First-principles data

Compound  Functional  Remark  Result
Fm-3m Au(111) on Pmc21 ScAlN2(110) [wurtzite (10-10)], fit 4  r2SCAN+rVV10  -  shortest distance across 2.22 Å; interface dipole 1.72 eV
junction between GaN and AlGaN (Al content 12.5%), coherently strained to (0001)-oriented AlN  HSE06 + spin-orbit coupling  this method failed a lab check: barrier for holes  hole barrier from the first layer into the second 0.114 eV
film of Mo3Ge(110) [Pm-3n] on ScAlO3(100) [Pnma]  r2SCAN+rVV10  this method failed a lab check: work of separation  work of separation 2.26 J/m²
film of Pr2O2S(0001) [P-3m1] on LiCl(100) [Fm-3m], fit 2  r2SCAN+rVV10  -  work of separation 0.837 J/m²; shortest distance across 1.86 Å; interface dipole -0.965 eV